Simulation summary

Ba2PdCuAl6 (R-3m), neutral Al vacancy, 40-atom cell; TASK; density of electronic states g(E) within roughly 0.4 eV on either side of the Fermi level 0.257 states/eV per atom